Calculated properties

PBE0-D3(BJ)//ωB97X-D3(BJ) predicts that gaseous Sn(nBu)Cl2 (name: butyldichlorotin) (remark: not checked against measurements) has a vertical ionization energy of 8.31 eV, an adiabatic ionization energy of 7.25 eV, a vertical electron affinity of 2.25 eV, an adiabatic electron affinity of 2.97 eV and an anion vertical detachment energy of 3.33 eV.
r2SCAN-D4//ωB97X-D3(BJ) gives gaseous Y(NH2)2 (name: diamidoyttrium) (remark: not checked against measurements) a vertical ionization energy of 5.48 eV, an adiabatic ionization energy of 5.40 eV, a vertical electron affinity of 0.54 eV, an adiabatic electron affinity of 0.59 eV and an anion vertical detachment energy of 0.58 eV.
CCSD(T)//ωB97X-D3(BJ) predicts that gaseous VO(OH)3 (name: trihydroxooxovanadium) (remark: not checked against measurements; spin-contaminated) has a vertical ionization energy of 11.48 eV.
ωB97M-V//ωB97X-D3(BJ) gives gaseous GaMe(hfac) (name: (hexafluoroacetylacetonato)(methyl)gallium) (remark: not checked against measurements) a vertical ionization energy of 7.13 eV, an adiabatic ionization energy of 6.68 eV and a vertical electron affinity of 0.72 eV.